bond scission in a free Cu(C2H4) molecule yielding Cu and C2H4; PBE0-D3(BJ)//ωB97X-D3(BJ) (remark: not checked against measurements); BDE at 0 K 0.24 eV
clean tantalum (110) surface, ordered monolayer of the carboxylic acid C5H10O2 (R-COOH → RCOO* + ½ H2, R = butyl), molecular coverage 4.35 nm⁻², 1 per periodic cell; rev-vdW-DF2 (remark: this kind of calculation missed its lab check; such changes were mostly too negative; a carboxylate has bent over, and binds through its carbon too); WF shift vs. uncoated substrate -1.62 eV
bismuth-doped tetragonal HfO2 (space group P42/nmc) with Bi on 12.5% of its cation sites and compensating vacancies on 3.12% of its O sites, zero stress, one Hf28Bi4O62 special quasirandom structure (SQS); r²SCAN+rVV10 (remark: the tetragonal cell is distorted, and is tetragonal only on average); effective coordination number around Bi 5.8; average length of bonds to Bi 2.309 Å; effective coordination number around Hf 6.6; average length of bonds to Hf 2.133 Å; effective coordination number around O 3.3; average length of bonds to O 2.144 Å
W(NtBu)2(NMe2)2 adsorbed on bare bixbyite In2O3(111), 0.56 intact molecules per nm²; r²SCAN+rVV10 (remark: not checked against measurements); adsorption energy, defined as E(adsorbate/surface) − E(surface) − E(free adsorbate) -2.73 eV
isolated Ru adatom on Cu(110) under 1.5% biaxial compressive strain; transition-state theory on PBEsol with r²SCAN+rVV10's prefactor (remark: not checked against measurements; the prefactor is assumed, and may be tenfold off); single-path hopping rate in the most favorable direction at 25 °C 1.1e+08 s⁻¹; single-path hopping rate in the most favorable direction at 100 °C 9.3e+08 s⁻¹; single-path hopping rate in the most favorable direction at 250 °C 1.1e+10 s⁻¹; single-path hopping rate in the most favorable direction at 400 °C 4.3e+10 s⁻¹
the reaction Ru(C6H6)(chd)* → Ru(cyclo[CH2CHCHCHCHCH])(C6H6)* + H* on Ru(0001) precovered with 7.5 H per nm², 1.59 nm² cell, chd: 1,3-cyclohexadiene; harmonic transition-state theory on RPBE//rev-vdW-DF2 (remark: may be too fast, as any rise to the separated fragments isn't counted; the reactant is unbound in this method, so this means little); decadic logarithm of the forward rate coefficient in s⁻¹ at 200 °C 5.1; decadic logarithm of the forward rate coefficient in s⁻¹ at 300 °C 6.5; decadic logarithm of the forward rate coefficient in s⁻¹ at 400 °C 7.4
the gas-phase reaction InMe2(O2CH) → InHMe2 + CO2; r²SCAN-D4//PBE0-D3(BJ) (remark: not checked against measurements); molar enthalpy of reaction, Δ_rH_m, at 298 K 115.4 kJ/mol
adsorbed Al(C5H7O2)Cl2 on the mixed Al–Rh-terminated (110) facet of RhAl, acac: acetylacetonate; optB88-vdW//rev-vdW-DF2 (remark: the same calculation in rev-vdW-DF2 missed its lab check); energy of adsorption (negative = exothermic) -1.65 eV; E_f [Al(s)/CH4(g)/H2O(g)/HCl(g)/H2(g) references] -0.98 eV
the aqueous cleavage of the Si-Si bond of SiH2(OH)-Si(SiH3)2GeH3 (a cluster model of SiGe) by OH⁻, 3 further explicit waters, etchant at 1 mol/L, associative path; ωB97M-V/C-PCM//B3LYP-D4 (remark: this method missed its lab check); largest free energy barrier at 25 °C measured from the reactants or any preceding minimum 49.3 kJ/mol; common logarithm of the transition-state theory (TST) rate per bond per second in 1 molar etchant at 25 °C 4.2
polycrystalline MnP-prototype NiSi wire with a 1-nm nonconductive liner, trench twice as deep as wide, 295 K, diffuse walls, grain length three times the conductor's width; LAK + a Boltzmann-Landauer line model (remark: not checked against measurements; some of the line model's inputs missed their lab checks; the grain boundaries' resistance may not be converged; the grain boundaries' resistance may depend on the cell); line resistance per unit length at 12 nm trench width 1160 Ω/μm
the gas-phase dissociation CFCl2I → CFClI + Cl; CCSD(T)//ωB97X-D3(BJ) (remark: not checked against measurements); BDE at 0 K 3.13 eV
low-density amorphous InGaZnO4 (4.75 g/cm³), O atom (bonded to 3 In; to 4 In without the defect; 2.93 Å from the defect) at an O vacancy (charge 0; the missing O was bonded to 3 In; nearest metals In at 1.9 Å, In at 2.0 Å, In at 3.0 Å, Zn at 3.3 Å and In at 3.6 Å); r2SCAN (remark: such values missed their lab check; a learned potential made the glass; the sign means little, as η is near 1); C_Q(¹⁷O) 2.53 MHz; quadrupolar asymmetry 0.98
splitting of a free C2F5I molecule into neutral CF2ICF2 and F fragments, parent molecule: pentafluoroiodoethane; PBE0-D3(BJ)//ωB97X-D3(BJ) (remark: not checked against measurements); BDE at 0 K 5.04 eV
N(CH3)2 on Al-terminated γ-TiAl(110); r²SCAN+rVV10//rev-vdW-DF2 (remark: the same calculation in rev-vdW-DF2 missed its lab check; the slab's lower magnetic state isn't used); ΔEf (vs. CH4(g), NH3(g), H2(g)) 1.16 eV
rhombohedral BaTiO3, carbon incorporated on the titanium sublattice; DD-RSH-CAM (remark: the carriers may be the host's own; a charge may not be stable); highest stable charge state 4 e
amorphous In-Ga-Zn oxide (In:Ga:Zn = 1:1:4), O atom (bonded to 2 In and 2 Zn; 2.52 Å from the defect) at an O vacancy (charge +2; the missing O was bonded to 2 In, 1 Ga and 1 Zn; nearest metals In at 1.9 Å, Zn at 2.0 Å, Ga at 2.4 Å, In at 2.6 Å and Zn at 3.2 Å); HSE06 on r²SCAN geometries (remark: such values missed their lab check; a learned potential made the glass); C_Q(¹⁷O) 2.68 MHz